DFT results

trigonal SbTe in No. 164 | r2SCAN + SOC (remark: The undoped crystal's own electrons and holes change the coefficient by 10 μV/K or more up to 10¹⁹ per cm³ at 300 K, up to 10²⁰ at 600 K and up to 10²⁰ at 900 K, and the second set's often at heavier doping and lower temperature too. Those values hang on the overlap, and on giving electrons and holes the same relaxation time. r2SCAN can close a real gap. HSE06 gives these bands no gap) | undoped Seebeck coefficient α at 300 K (scattering rate ∝ DOS): 0 μV K⁻¹ | undoped Seebeck coefficient α at 600 K (scattering rate ∝ DOS): -8 μV K⁻¹ | undoped Seebeck coefficient α at 900 K (scattering rate ∝ DOS): 0 μV K⁻¹
orthorhombic CsTaB$_2$O$_6$ in No. 31, B self-interstitial, at the defect's most favorable μ limit | r2SCAN with HSE06 band edges (remark: further charges may be stable) | E$_f$(q = +3, E$_F$ = E$_{VBM}$): -8.44 eV | E$_f$(q = +2, E$_F$ = E$_{VBM}$): -4.93 eV | E$_f$(q = +1, E$_F$ = E$_{VBM}$): -1.23 eV
orthorhombic tantalum nickel phosphide TaNiP$_2$ in No. 62, electrons in the conduction band | r2SCAN + SOC (remark: The undoped crystal's own electrons and holes change the coefficient by 10 μV/K or more up to 10²¹ per cm³ at 300 K, up to 10²¹ at 600 K and up to 10²¹ at 900 K, and the second set's often at heavier doping and lower temperature too. Those values, of which some even have their sign reversed, hang on the overlap, and on giving electrons and holes the same relaxation time. r2SCAN can close a real gap) | thermoelectric power at 300 K and a carrier density of 1e+18 cm⁻³: 9 μV K⁻¹ | thermoelectric power at 300 K and a carrier density of 1e+19 cm⁻³: 9 μV K⁻¹ | thermoelectric power at 300 K and a carrier density of 1e+20 cm⁻³: 10 μV K⁻¹
monoclinic Ti$_4$V$_2$Ga$_3$ intermetallic in No. 12 | r2SCAN + SOC | magnetic anisotropy constant K: 0.0053 MJ/m³ | magnetocrystalline energy: 0.0023 meV per magnetic atom
orthorhombic Hg(NH$_2$)Cl in No. 51, absolute temperature 300 K | r2SCAN+rVV10 | ω at 50% κ$_{ph}$ accumulation: 47 cm⁻¹
CaPdAuGa2 in I-4m2, 197Au Mössbauer spectrum | DFT (r2SCAN) | Au Mössbauer ΔE$_Q$: 0.85 mm/s | electric field gradient V$_{zz}$ at Au: 7.97 ×10²¹ V/m² | EFG asymmetry parameter η at the Au site: 0.00
Ni$_3$Sn$_4$(001) [C2/m]/GaN(100) [F$\bar{4}$3m] interface | r2SCAN+rVV10 with HSE06 band edges (remark: this method failed a lab check: a barrier's change between two metals on one substrate) | Schottky barrier height for electrons: 1.24 eV | Schottky barrier height for holes: 1.76 eV
orthorhombic lead sulfide PbS in No. 63, S vacancy | DD-RSH-CAM (remark: further charges may be stable) | (2+/0) CTL above the VBM: 0.94 eV | (2+/0) CTL below the CBM: 0.61 eV
monoclinic Ga$_2$O$_3$, Ge atom occupying a Ga lattice site adjacent to an O vacancy | hybrid DFT (HSE06) | binding energy for n-type limit, E$_F$ = E$_c$ (positive means attraction): 0.45 eV | binding energy for neutral defects (positive means attraction): 0.42 eV
orthorhombic rubidium thallium gold sulfide RbTlAu$_2$S$_2$ in No. 38 | r2SCAN+rVV10 | electric field gradient V$_{zz}$ at Au: -53.4 ×10²¹ V/m² | EFG asymmetry parameter η at the Au site: 0.08 | Au quadrupolar coupling constant C$_Q$ (absolute value): 707 MHz | position of the highest-frequency peak in the gold NQR spectrum: 354 MHz
triclinic lithium gold iodide LiAuI$_6$ in No. 2, gold-197 Mössbauer spectra | r2SCAN+rVV10 | Au Mössbauer ΔE$_Q$: 0.84 mm/s | electric field gradient V$_{zz}$ at Au: 7.55 ×10²¹ V/m² | EFG asymmetry parameter η at the Au site: 0.56
orthorhombic iron gallium germanide Fe$_{14}$GaGe in No. 65 | r2SCAN + SOC | magnetic anisotropy constant K: 0.29 MJ/m³ | magnetocrystalline energy: 0.025 meV per magnetic atom | anisotropy field B$_a$: 0.33 T | magnetic hardness parameter κ: 0.27 | upper limit of the energy product: 496 kJ/m³
W$_3$Cr electrode on amorphous SiO$_2$ | DFT (r2SCAN) (remark: a learned potential made the glass) | ideal work of separation with unrelaxed surfaces: 1.932 J/m^2
orthorhombic ZrVCo intermetallic in No. 74 | r2SCAN + SOC | m$_{orb}$(Co) for M ∥ c: 0.028 μB | m$_{orb}$(Co) for M ∥ a: 0.020 μB
8H-SiC in No. 186, Al atom occupying a C lattice site, on the 2b lattice site, (x, y, z) = (1/3, 2/3, 0.22) | r2SCAN with HSE06 band edges (remark: further charges may be stable) | number of unpaired electrons in the +3 charge state: 2
Pb(111)/MgCO$_3$(10$\bar{1}$4) interface | r2SCAN+rVV10 | vertical distance across the interface: 2.97 Å
trigonal cesium hafnium fluoride Cs$_2$HfF$_6$ in No. 164, Nb atom occupying a Hf lattice site | r2SCAN with HSE06 band edges | ZPL energy for hole capture by the 0 charge state: 5.81 eV
monoclinic Y$_2$AuAl$_2$ intermetallic in No. 12 | DFT (r2SCAN) | electric field gradient V$_{zz}$ at Au: 18.2 ×10²¹ V/m² | EFG asymmetry parameter η at the Au site: 0.10 | Au quadrupolar coupling constant C$_Q$ (absolute value): 241 MHz | position of the highest-frequency peak in the gold NQR spectrum: 121 MHz
rhombohedral RhAuBi$_6$ intermetallic in No. 148 | r2SCAN+rVV10 | electric field gradient V$_{zz}$ at Au: 11.1 ×10²¹ V/m² | EFG asymmetry parameter η at the Au site: 0.00 | Au quadrupolar coupling constant C$_Q$ (absolute value): 147 MHz | position of the highest-frequency peak in the gold NQR spectrum: 73.6 MHz
marcasite-type CoTe$_2$ | r2SCAN + SOC | magnetic anisotropy constant K: 1.18 MJ/m³ | magnetocrystalline energy: 0.50 meV per magnetic atom
Ba3Pd in Imm2 | r2SCAN+rVV10 | Drude plasma frequency: 1.23 eV | root mean square (RMS) electron velocity on the Fermi surface: 2.21 ×10⁵ m/s | electrical resistivity times electron MFP: 78.1 ×10⁻¹⁶ Ω m² | ω$_p$,min: 1.06 eV | highest plasma frequency ω$_p$ in any direction: 1.31 eV | resistivity scaling figure of merit ρλ for the best axis: 70.1 ×10⁻¹⁶ Ω m²
LaSc2NiIr2Sn3 in Amm2, 193Ir Mössbauer spectrum | DFT (r2SCAN) | Ir Mössbauer ΔE$_Q$: 6.09 mm/s | electric field gradient V$_{zz}$ at Ir: 39.5 ×10²¹ V/m² | EFG asymmetry parameter η at the Ir site: 0.02
monoclinic Cu$_2$CdSiSe$_2$S$_2$ in No. 5 | DFT (r2SCAN) | rms atomic displacement of copper per Cartesian direction at 298 K: 0.132 Å | rms atomic displacement of cadmium per Cartesian direction at 298 K: 0.125 Å | rms atomic displacement of silicon per Cartesian direction at 298 K: 0.087 Å | rms atomic displacement of selenium per Cartesian direction at 298 K: 0.098 Å | rms atomic displacement of sulfur per Cartesian direction at 298 K: 0.098 Å
monoclinic Ag$_2$CO$_3$, F atom occupying an O lattice site, Wyckoff 4f, x = 0.29, y = 0.63, z = 0.41, chemical potentials from the competing phases the host would decompose into | r2SCAN with HSE06 band edges (remark: further charges may be stable) | E$_f$(q = +1, E$_F$ = E$_{VBM}$): 0.64 eV